First-principles data

r2SCAN+U+rVV10 predicts that CoMoPoO<sub>6</sub> (space group P2<sub>1</sub>2<sub>1</sub>2) has an in-plane electron mass of 1.1 m_e, an electron density-of-states effective mass of 2.4 m_e, an effective density of states in the conduction band at 300 K of 9.2e+19 cm⁻³, a CB1–CB2 separation within the CBM spin channel of 0.00 eV, a hole mass of 4.2 m_e and a hole mass m<sub>h</sub> along the layers of 3.0 m_e.
r2SCAN+rVV10 predicts that CeHIBr (space group P-3m1) has an in-plane electron mass of 38 m_e, an electron density-of-states effective mass of 21 m_e, an effective density of states in the conduction band at 300 K of 2.4e+21 cm⁻³, a CB1–CB2 separation within the CBM spin channel of 0.00 eV, an energy offset to the CBM of the other spin channel of 0.78 eV and a density of states effective mass of holes of 22 m_e.
r2SCAN+rVV10 predicts that CdPSe2S (space group C2/m) has an in-plane electron mass of 0.20 m_e, an electron density-of-states effective mass of 0.31 m_e, an effective density of states in the conduction band at 300 K of 4.2e+18 cm⁻³, an energy difference between the first and second conduction bands of 1.04 eV, a hole mass of 0.79 m_e and a hole mass m<sub>h</sub> along the layers of 0.62 m_e.
r2SCAN+rVV10 gives LaAgI<sub>4</sub> (space group C2/m) an in-plane electron mass of 1.3 m_e, an electron density-of-states effective mass of 4.4 m_e, an effective density of states in the conduction band at 300 K of 2.3e+20 cm⁻³, an energy difference between the first and second conduction bands of 0.49 eV, a hole mass of 1.0 m_e and a hole mass m<sub>h</sub> along the layers of 0.81 m_e.
r2SCAN+rVV10 gives LiScGeS<sub>3</sub> (space group P2<sub>1</sub>/m) an in-plane electron mass of 0.68 m_e, an electron density-of-states effective mass of 2.2 m_e, an effective density of states in the conduction band at 300 K of 8.2e+19 cm⁻³, an energy difference between the first and second conduction bands of 0.35 eV, a hole mass of 1.5 m_e and a hole mass m<sub>h</sub> along the layers of 2.0 m_e.
r2SCAN+rVV10 predicts that CdSn<sub>2</sub>S<sub>2</sub>Br<sub>2</sub> (space group C2/m) has an in-plane electron mass of 0.50 m_e, an electron density-of-states effective mass of 0.79 m_e, an effective density of states in the conduction band at 300 K of 1.8e+19 cm⁻³, an energy difference between the first and second conduction bands of 1.04 eV, a hole mass of 1.5 m_e and a hole mass m<sub>h</sub> along the layers of 1.6 m_e.
r2SCAN+rVV10 predicts that YInTe<sub>3</sub> (space group Ama2) has an in-plane electron mass of 0.28 m_e, an electron density-of-states effective mass of 0.48 m_e, an effective density of states in the conduction band at 300 K of 8.3e+18 cm⁻³, an energy difference between the first and second conduction bands of 0.00 eV, a hole mass of 0.44 m_e and a hole mass m<sub>h</sub> along the layers of 0.33 m_e.
r2SCAN+rVV10 predicts that C<sub>12</sub>H<sub>12</sub>CdN<sub>10</sub>O<sub>2</sub> (space group P2<sub>1</sub>/c) has an in-plane electron mass of 6.9 m_e, an electron density-of-states effective mass of 6.3 m_e, an effective density of states in the conduction band at 300 K of 3.9e+20 cm⁻³, an energy difference between the first and second conduction bands of 0.00 eV, a hole mass of 3.4 m_e and a hole mass m<sub>h</sub> along the layers of 2.3 m_e.
r2SCAN+rVV10 gives Ra(NH3)2(BH4)2 (space group Pnc2) an in-plane electron mass of 0.62 m_e, an electron density-of-states effective mass of 0.59 m_e, an effective density of states in the conduction band at 300 K of 1.1e+19 cm⁻³, an energy difference between the first and second conduction bands of 0.70 eV, a hole mass of 2.2 m_e and a hole mass m<sub>h</sub> along the layers of 3.0 m_e.
r2SCAN+rVV10 predicts that GaIrSe<sub>3</sub> (space group P2<sub>1</sub>/m) has an in-plane electron mass of 0.81 m_e, an electron density-of-states effective mass of 1.8 m_e, an effective density of states in the conduction band at 300 K of 5.9e+19 cm⁻³, an energy difference between the first and second conduction bands of 0.84 eV, a hole mass of 1.2 m_e and a hole mass m<sub>h</sub> along the layers of 1.2 m_e.
r2SCAN+rVV10 gives K<sub>2</sub>CaSn<sub>2</sub>S<sub>4</sub> (space group C2/m) an in-plane electron mass of 0.37 m_e, an electron density-of-states effective mass of 1.1 m_e, an effective density of states in the conduction band at 300 K of 2.8e+19 cm⁻³, an energy difference between the first and second conduction bands of 0.84 eV, a hole mass of 0.93 m_e and a hole mass m<sub>h</sub> along the layers of 1.0 m_e.
r2SCAN+rVV10 predicts that hydrohalite (NaCl·2H<sub>2</sub>O) has an in-plane electron mass of 0.48 m_e, an electron density-of-states effective mass of 0.48 m_e, an effective density of states in the conduction band at 300 K of 8.3e+18 cm⁻³, an energy difference between the first and second conduction bands of 1.51 eV, a hole mass of 18 m_e and a hole mass m<sub>h</sub> along the layers of 18 m_e.
r2SCAN+U+rVV10 gives BiMnCl<sub>6</sub> (space group C2) an in-plane electron mass of 4.0 m_e, an electron density-of-states effective mass of 2.8 m_e, an effective density of states in the conduction band at 300 K of 1.2e+20 cm⁻³, a CB1–CB2 separation within the CBM spin channel of 3.18 eV, an energy offset to the CBM of the other spin channel of 2.74 eV and a hole mass of 2.2 m_e.